Calculations on the (041) surface plane of Rh7Ru5 in Cmmm, No. 65 with RPBE yield a surface formation energy of 2.2 J/m^2.
With DFT-r2SCAN, we obtain for the (10-10) surface plane of GaTi2O in P6_3/mmc, No. 194 a surface formation energy of 1.4 J/m^2.
Calculations on the (0001) surface plane of NiNb2Te4 in P-3m1, No. 164 (no spin) with r2SCAN+rVV10 yield a surface formation energy of 0.2 J/m^2.
Calculations on the (0001) surface plane of Ta2C in R-3m, No. 166 with DFT-r2SCAN yield a surface formation energy of 2.5 J/m^2.